Cl8Cs6Ra (Fm-3m, #225) was studied in r2SCAN+rVV10, where its volume equals 44.5 Å^3/atom.
Within r2SCAN, CdF3Li (P6_322, #182) is found to have a volume of 12.0 Å^3/atom.
Within r2SCAN+rVV10, C8H5Br2NO4 (P2_1/c, #14) is found to have a volume of 11.9 Å^3/atom.
C3Ge3Sc2V4 (C2/c, #15) was studied in r2SCAN, where its volume equals 13.0 Å^3/atom.
Cl7IrK3 (Cm, #8) was studied in r2SCAN+rVV10, where its volume equals 27.8 Å^3/atom.
Cu2EuSn4Sr (Amm2, #38) was studied in r2SCAN, where its volume equals 24.9 Å^3/atom.
IrPt5Zr2 (Pbam, #55) was studied in r2SCAN, where its volume equals 16.1 Å^3/atom.
Within r2SCAN, As6Ca4Ir7 (Im-3m, #229) is found to have a volume of 17.1 Å^3/atom.
Within r2SCAN, Mn2NiZn (P4mm) is found to have a volume of 13.0 Å^3/atom.
Within r2SCAN+rVV10, Cl5LiTl2Zn (Cmc2_1, #36) is found to have a volume of 25.3 Å^3/atom.
Within r2SCAN, NbPtZr2 (Ama2, #40) is found to have a volume of 19.1 Å^3/atom.
Within r2SCAN, scandium niobate (C2/c, #15) is found to have a volume of 11.0 Å^3/atom.
Within r2SCAN+rVV10, NaMgPSO3·9H2O (P21) is found to have a volume of 9.0 Å^3/atom.
CaNi6Y12 (Im-3, #204) was studied in r2SCAN, where its volume equals 25.9 Å^3/atom.
C3CrLa2W (Cm, #8) was studied in r2SCAN, where its volume equals 16.0 Å^3/atom.
Cs2I6NaY (Fm-3m, #225) was studied in r2SCAN+rVV10, where its volume equals 44.4 Å^3/atom.
Within r2SCAN, Cr2H12Ra3 (P-3m1, #164) is found to have a volume of 15.0 Å^3/atom.
Within r2SCAN+U, RbCoRu2O8 (C2/m) is found to have a volume of 16.2 Å^3/atom.
Cs2Se4TlV (I-42m, #121) was studied in r2SCAN+rVV10, where its volume equals 34.5 Å^3/atom.
Within r2SCAN+rVV10, AuBiGe (C2, #5) is found to have a volume of 25.7 Å^3/atom.
Within r2SCAN+rVV10, Co5PtTe12 (C2/m, #12) is found to have a volume of 23.5 Å^3/atom.
Within r2SCAN, AgLa2Ni2 (Cmmm, #65) is found to have a volume of 22.0 Å^3/atom.
Ca2Mn2O7 (P-1, #2) was studied in r2SCAN+U, where its volume equals 12.7 Å^3/atom.
O4Rb3Tl2 (C2/c, #15) was studied in r2SCAN, where its volume equals 23.0 Å^3/atom.
Cl18Nb6Zr (R-3, #148) was studied in r2SCAN+rVV10, where its volume equals 24.6 Å^3/atom.
Rb2AgSn3S8 (R3m) was studied in r2SCAN+rVV10, where its volume equals 28.3 Å^3/atom.
Within r2SCAN, Tm2YbS4 (Pnma) is found to have a volume of 22.4 Å^3/atom.
AlNpO3 (R-3c) was studied in r2SCAN, where its volume equals 10.6 Å^3/atom.
Ag4AlCa2Zn3 (P-4m2, #115) was studied in r2SCAN, where its volume equals 20.2 Å^3/atom.
Pt2Sb3Sn (Pm, #6) was studied in r2SCAN, where its volume equals 23.7 Å^3/atom.
CoLa2S (Cmcm, #63) was studied in r2SCAN+rVV10, where its volume equals 25.6 Å^3/atom.
MgSr2Zn6 (P-3m1, #164) was studied in r2SCAN, where its volume equals 21.5 Å^3/atom.